Co2 La3 Ni1 Sn3 (P6̄2m) / PBEsol / C33: 150.9 GPa / C44: 55.63 GPa / ν (Hill average): 0.298 / longitudinal acoustic velocity (polycrystalline average): 4.276 km s⁻¹ / aggregate shear-wave velocity V_S: 2.295 km s⁻¹ / Debye temperature from elastic wave velocities: 276.8 K
Ir2 Si2 Sr1 (I4/mmm) / PET-OMAD-S (machine-learned potential) / formation energy from the elements: -0.9 eV atom⁻¹